Calculated properties

1. Fe2 K1 Se3 [Cmcm]: r²SCAN (remark: doubtful: it includes the strain energy of another functional's geometry) ΔH$_{f}$ -0.50 eV/atom
2. Ag3 In1 [P6$_{3}$/mmc], (0001) surface, 9.5 Å thick film: r2SCAN+D3(BJ)+SOC WF 4.44 eV